DFT results

Calculations on RhH(PF3) on Si-terminated RhSi(011) in the MnP structure, indexed with b < a < c with rev-vdW-DF2 yield a shortest Rh-Si distance (adsorbate Rh, surface Si) of 2.25 Å, a shortest bond between an Rh atom of the adsorbate and an Rh atom of the surface of 2.73 Å, a r(Rh–P) within the adsorbate of 2.16 Å, a r(F–P) within the adsorbate of 1.58 Å and a r(Rh–H) within the adsorbate of 1.60 Å.
With rev-vdW-DF2, we obtain for a single Rh atom adsorbed on Rh(211) with 23.4 preadsorbed Si atoms per nm² (in-plane cell area 1.07 nm²) (remark: the surface itself rearranges; the layer rearranges into a lower form than its reference; an adsorbed state may be short-lived; the layer has a lower arrangement that the search missed) a shortest Rh-Si distance (adsorbate Rh, surface Si) of 2.34 Å.